formula, symmetry, theory, mean density of states in a window of roughly ±0.2 eV centred on E_F [states/eV per atom]
Hf8V, No. 139, r2SCAN-L, 1.558